Calculated properties

compound & space group & case & theory & remark & result \\
\hline
Cu2CdGeTeSe3 & Cm & F on Se's site, site 2a at 0.89 0 0.75 & DD-RSH-CAM & - & (−/+) level relative to the valence band maximum 0.78 eV; (−/+) level's depth below the conduction band minimum 0.28 eV \\
AsGePZn & Cc & C_{As} defect & DD-RSH-CAM & - & (−/0) level relative to the valence band maximum 0.03 eV; (−/0) level's depth below the conduction band minimum 1.66 eV \\
Ca11Al14O32 & C2 & O vacancy, site 4c at 0.22 0.3 0.63 & DD-RSH-CAM & further charges may be stable & (+/2+) level relative to the valence band maximum 4.18 eV; (+/2+) level's depth below the conduction band minimum 3.20 eV; (0/+) level relative to the valence band maximum 4.99 eV; (0/+) level's depth below the conduction band minimum 2.38 eV \\
Ca3SrTe4 & Cmmm & I_{Te} defect, site 4i at 0 0.25 0 & DFT-HSE06 & - & (0/+) level relative to the valence band maximum 2.27 eV; (0/+) level's depth below the conduction band minimum 0.04 eV \\